First-principles data

1. Cd3Te2S (space group No. 9), carriers: holes: hybrid DFT (HSE06) hole mass in HSE06, in the lightest direction 0.33 mₑ, hole mass in HSE06, in the heaviest direction 1.17 mₑ, assured density-of-states mass of the holes in HSE06 0.57 mₑ, complexity factor of the holes in HSE06 1.0, assured complexity factor of the holes in HSE06 1.0, least vertical distance from the holes' band to the next, near its edge, in HSE06 0.07 eV